## intermediate in the aqueous cleavage of the Ge-N bond of Ge(OH)3-NHGe(OH)3 (a cluster model of the oxidised surface of a nitride of Ge) by acid hydrolysis with H3O⁺, 3 further explicit waters, etchant at 1 mol/L, associative path; at this point: adduct
B3LYP-D4/C-PCM results
Ge-N distance (bond to the leaving group): 2.036 Å

## first intermediate in the aqueous cleavage of the Ge-N bond of Ge(OH)3-NH2 (a cluster model of the oxidised surface of a nitride of Ge) by acid hydrolysis with H3O⁺, 3 further explicit waters, etchant at 1 mol/L, associative path; at this point: adduct
B3LYP-D4/C-PCM results
Ge-N distance (bond to the leaving group): 2.018 Å